DFT results

We ran DFT-PBEsol on Ge5Si in P3m1, no. 156 (+2.25% biaxial strain in the (11-20) plane) and found that its energy relative to the unstrained structure is 11.04 meV/atom and its average in-plane normal stress (+ tensile, − compressive) is 3.352 GPa.